Calculated properties

When a molybdenum monovacancy in MoN2 in P6_3/mmc, hexagonal is calculated with HSE06 hybrid DFT, the trap level Et − Ev (-3/-4) is 1.36 eV and the trap depth Ec − Et (-3/-4) is 0.22 eV.
We ran r2SCAN+SOC on Zn3Co2Hf2 in C2/m, monoclinic and found that its MCA constant is 0.23 MJ/m³ and its magnetic anisotropy energy (MAE) is 0.077 meV per magnetic atom.
When tetragonal HfSiS(001) on a cubic Cu3VS4(100) substrate is calculated with r2SCAN+rVV10, the interfacial dipole is -1.11 eV.
When TiPO4F in C2/c, monoclinic is calculated with r2SCAN meta-GGA, the root-mean-square displacement of Ti along one axis at 298 K is 0.071 Å, the root-mean-square displacement of P along one axis at 298 K is 0.069 Å, the root-mean-square displacement of O along one axis at 298 K is 0.093 Å and the root-mean-square displacement of F along one axis at 298 K is 0.098 Å.
We ran r2SCAN+SOC on RbLiMnSe2 in I-4m2 and found that its orbital magnetic moment of manganese with spins along c is 0.019 μ_B and its Mn orbital magnetic moment (spin quantization axis along [1 −1 0]) is 0.015 μ_B.
When free carriers (electrons) in BaCl2·H2O in Pnma, orthorhombic is calculated with HSE06+SOC, the thermopower at 900 K for a doping level of 1e+18 cm⁻³ is -547 μV K⁻¹, the thermopower at 900 K for a doping level of 1e+19 cm⁻³ is -352 μV K⁻¹, the thermopower at 900 K for a doping level of 1e+20 cm⁻³ is -179 μV K⁻¹ and the thermopower at 900 K for a doping level of 1e+21 cm⁻³ is -74 μV K⁻¹.
We ran r2SCAN+rVV10 on Ba2CN2Cl2 in C2/m, monoclinic (T/K = 300) and found that its lattice thermal conductivity (κl) along [100] is 3.9 W/(m·K) and its lattice contribution to the b-axis thermal conductivity is 3.8 W/(m·K).
When Zn2AgSr5 in I4/mcm, tetragonal is calculated with r2SCAN meta-GGA, the atomic volume is 36 Å^3/atom.
We ran HSE06+SOC on holes in RbAuBr4 in P21/c and found that its thermopower at 600 K for a doping level of 1e+18 cm⁻³ is 796 μV K⁻¹, its thermopower at 600 K for a doping level of 1e+19 cm⁻³ is 597 μV K⁻¹, its thermopower at 600 K for a doping level of 1e+20 cm⁻³ is 399 μV K⁻¹ and its thermopower at 600 K for a doping level of 1e+21 cm⁻³ is 204 μV K⁻¹.
When the In0.25Al0.125Ga0.625N–AlxGa1−xN (x = 0.625) heterointerface, strained to GaN (0001) is calculated with HSE06+SOC (remark: this method failed a lab check: barrier for holes), the band offset VBM(In0.25Al0.125Ga0.625N) − VBM(Al0.625Ga0.375N) is 0.509 eV.
We ran r2SCAN meta-GGA on the 197Au Mössbauer spectrum of Ca2AuGa4Al3 in P-4m2 and found that its QS(Au) is -0.94 mm/s, its electric field gradient Vzz at Au is -8.85 ×10²¹ V/m² and its electric field gradient asymmetry η at the gold nucleus is 0.00.
When a niobium-for-zirconium substitution in ordered CaHf0.5Zr0.5O3 in P2_1/c, monoclinic is calculated with r2SCAN with HSE06 band edges (remark: further charges may be stable), the trap level Et − Ev (+1/0) is 4.54 eV, the trap depth Ec − Et (+1/0) is 1.31 eV, the trap level Et − Ev (0/-1) is 4.99 eV, the trap depth Ec − Et (0/-1) is 0.87 eV, the trap level Et − Ev (-1/-2) is 5.56 eV and the trap depth Ec − Et (-1/-2) is 0.30 eV.